First-principles data

Calculations on Sn2OF5 (#12) with r²SCAN yield a bulk over shear modulus of 2.18, a longitudinal sound speed of 4.26 km/s, a transverse sound speed of 2.27 km/s, a mean sound speed of 2.54 km/s, a Debye temperature of 312 K and a minimum lattice thermal conductivity of 0.83 W/(m K).
Calculations on Li4TaNb3O12 (R3) with r2SCAN + SOC yield a valence spin splitting of 21 meV, a valence spin splitting coefficient α of 0.24 eV Å and a conduction spin splitting of 67 meV.
Calculations on Ni8Si (#139) with r²SCAN yield an elastic constant (C11) of 389 GPa, an elastic constant (C12) of 97.2 GPa, an elastic constant (C13) of 184 GPa, an elastic constant (C33) of 304 GPa, an elastic constant (C44) of 140 GPa and an elastic constant (C66) of 56.1 GPa.
With r²SCAN, we obtain for W3V8Ti (#156) a shear modulus of 85.0 GPa, a Young's modulus of 227 GPa, a Poisson ratio of 0.33, a density of 9.82 g/cm³, a hydrostatic bulk modulus of 225 GPa and a universal anisotropy index of 0.09.
With r²SCAN, we obtain for CsLuSe2O8 (#147) an electrons per atom (filled shells, Cs 5p) of 6.0, a band centre from the valence band top (filled shells, Cs 5p) of -5.11 eV, an electrons per atom (filled shells, Lu 5d) of 1.2, a band centre from the valence band top (filled shells, Lu 5d) of -3.12 eV, an electrons per atom (filled shells, Lu 4f) of 14 and a band centre from the valence band top (filled shells, Lu 4f) of -1.40 eV.
With r2SCAN + SOC, we obtain for C2H7N3O3 (Pna21) a valence spin splitting of 0.00 meV and a conduction spin splitting of 0.00 meV.
Calculations on In2Rh6N (#225) with r²SCAN yield a colour CIELAB (L*) of 81, a colour CIELAB (a*) of -2, a colour CIELAB (b*) of 12 and a colour CIELAB (C*) of 12.
Calculations on Sn2Au5Sr (#71) with r²SCAN yield a unscreened plasma energy of free electrons of 5.03 eV, a least unscreened plasma energy over polarisations of 4.93 eV, a lowest plasmon of 10.76 eV, a plasmonic quality −ε1/ε2 at 633 nm of 0.40, a sunlight absorbed by an opaque piece of 35 % and a daylight through a 10 nm film of 25 %.
Calculations on Fe5LaP3 (#63) with r²SCAN yield a nearest neighbours (Fe–P) of 2.30 Å, a nearest neighbours (Fe–Fe) of 2.38 Å and a nearest neighbours (La–P) of 3.00 Å.
Calculations on CaAuInGa (Cmc21) with r²SCAN yield an electrons per atom (filled shells, Au 5d) of 9.6, a band centre from the Fermi level (filled shells, Au 5d) of -5.15 eV, an electrons per atom (filled shells, In 5s) of 1.3, a band centre from the Fermi level (filled shells, In 5s) of -5.75 eV, an electrons per atom (filled shells, In 5p) of 2.5 and a band centre from the Fermi level (filled shells, In 5p) of -2.93 eV.
Calculations on Ru5TaSi4 (#123) with r²SCAN yield a volume of 13.0 Å³ per atom.
With r2SCAN+U, we obtain for Sr3LuCrO6 (R-3c) an electron effective mass of 2.30 electron masses.
With r²SCAN, we obtain for TiMnRh2 (P4/mmm) an elastic constant (C11) of 289 GPa, an elastic constant (C12) of 165 GPa, an elastic constant (C13) of 132 GPa, an elastic constant (C33) of 277 GPa, an elastic constant (C44) of 88.8 GPa and an elastic constant (C66) of 102 GPa.
With r²SCAN, we obtain for Pu2NaCs3O9 (#164) a distance to the next valence band of its spin of 0.00 eV.
With r2SCAN+rVV10, we obtain for CsBS2 (#167) a mean Bader charge (Cs) of 0.83 e, a mean Bader charge (B) of 1.77 e and a mean Bader charge (S) of -1.30 e.
With r²SCAN, we obtain for RbBF4 (#62) an electron density of states mass of 0.57 m_e, an effective density of conduction states at 300 K of 1.1e+19 per cm³, a distance to the next conduction band of 1.60 eV, a hole density of states mass of 42 m_e, an effective density of valence states at 300 K of 6.8e+21 per cm³ and a distance to the next valence band of 0.00 eV.
Calculations on Fr2Pu3O8(TeO3)2 (P-1) with r2SCAN+U yield an electrons per atom (filled shells, Pu 6d) of 1.6, a band centre from the valence band top (filled shells, Pu 6d) of -3.69 eV, an electrons per atom (filled shells, Pu 5f) of 4.8, a band centre from the valence band top (filled shells, Pu 5f) of -2.03 eV, an electrons per atom (filled shells, Te 5s) of 1.3 and a band centre from the valence band top (filled shells, Te 5s) of -8.29 eV.
With r²SCAN, we obtain for MgZn2-type Au2K a shear modulus of 25.0 GPa, a Young's modulus of 66.1 GPa, a Poisson ratio of 0.32, a density of 10.5 g/cm³, a hydrostatic bulk modulus of 61.8 GPa and a universal anisotropy index of 0.16.
With r²SCAN, we obtain for Pd6Ca2Sb3 (#189) a plasma frequency of 3.00 eV, a rms Fermi velocity of 5.22 ×10⁵ m/s, a resistivity times mean free path of 30.6 ×10⁻¹⁶ Ω m², a lowest plasma frequency of 2.79 eV, a highest plasma frequency of 3.37 eV and a resistivity times mean free path along best axis of 22.0 ×10⁻¹⁶ Ω m².
Calculations on C22H28F2O9 (#5) with r2SCAN+rVV10 yield a volume of 8.9 Å³ per atom.
With r²SCAN, we obtain for Pd2CaBa2 (#71) a reflectance (450 nm) of 42 %, a reflectance (550 nm) of 46 %, a reflectance (633 nm) of 47 % and a reflectance (650 nm) of 47 %.
With r2SCAN+rVV10 shifted to the HSE06 gap, we obtain for Rb6MoP4 (P63mc) a refractive index at 589 nm (across c) of 3.67 and a refractive index at 589 nm (along c) of 3.33.
With r²SCAN, we obtain for Zr4HfO (#15) a permittivity at 633 nm (ε1) of 3.1 and a permittivity at 633 nm (ε2) of 25.
Calculations on BaCrAs2O8 (#12) with r2SCAN+U yield a calculated least direct gap of 0.76 eV.
With r2SCAN+U, we obtain for FrMoF4 (P4/mbm) an electrons per atom (filled shells, Mo 4d) of 3.8, a band centre from the valence band top (filled shells, Mo 4d) of -2.43 eV, an electrons per atom (filled shells, F 2p) of 5.7 and a band centre from the valence band top (filled shells, F 2p) of -4.20 eV.
With r2SCAN+U, we obtain for MnZr(AsO4)2 (I-4m2) an electron effective mass of 0.51 electron masses.
With r2SCAN+rVV10, we obtain for TlHgAuTe2 (P2/c) a band centre from the Fermi level (filled shells, Au 5d) of -4.07 eV, an electrons per atom (filled shells, Te 5s) of 1.9, a band centre from the Fermi level (filled shells, Te 5s) of -11.30 eV, an electrons per atom (filled shells, Te 5p) of 4.5 and a band centre from the Fermi level (filled shells, Te 5p) of -2.65 eV.
With HSE06, we obtain for C18H34CoN4O14 (#2) a calculated least direct gap of 4.10 eV.
With r²SCAN, we obtain for HfCaNa2H8 (#82) a volume of 11.8 Å³ per atom.
With r²SCAN, we obtain for Sn4RuNi3La2 (#115) a permittivity at 633 nm (ε1) of -2.8 and a permittivity at 633 nm (ε2) of 17.
Calculations on PdRu6Nb5 (#71) with r²SCAN yield a formation energy of -0.27 eV per atom.
Calculations on Cs6AuH5 (C2/m) with r2SCAN+rVV10 yield a volume of 33.7 Å³ per atom.